- amorphous multicomponent oxide with In, Ga and Zn cations in a mole ratio of 1:4:1, Ga atom (bonded to 4 O; 2.85 Å from the defect) at interstitial H (charge -1; as H on metal; nearest metals In at 1.9 Å, Ga at 1.9 Å, Zn at 2.6 Å, Ga at 2.8 Å and Zn at 3.1 Å): r2SCAN (remark: such values missed their lab check; a learned potential made the glass; usually not the lowest form at this charge; includes a lasting rearrangement of the glass) ⁷¹Ga C_Q -19.7 MHz, quadrupolar asymmetry parameter ηQ 0.82
- amorphous Ga2O3, Ga atom (bonded to 5 O; 3.07 Å from the defect) at an O vacancy with one H 3.0 Å away (charge -1; as H on metal; the missing O was bonded to 3 Ga; the metals nearest to the vacant site are Ga at 1.0 Å, Ga at 1.8 Å, Ga at 2.5 Å, Ga at 3.0 Å and Ga at 3.2 Å): r2SCAN (remark: such values missed their lab check; a learned potential made the glass; metals trap two of the electrons; includes a lasting rearrangement of the glass) ⁷¹Ga C_Q -11.9 MHz, quadrupolar asymmetry parameter ηQ 0.58